Simulation summary

According to GGA-PBE, 6H-CSi (P6$_{3}$mc) (started as P63mc (form 2)) (remark: doubtful: it includes the strain energy of another functional's geometry) has a ΔE (vs. R3m phase) of -0.32 meV per atom.